Computed values

When orthorhombic scandium hafnium nitride (ScHf₃N) in Pmn2₁ is calculated with r2SCAN, from the optical spectrum, the free-carrier plasma frequency ωp is 1.93 eV.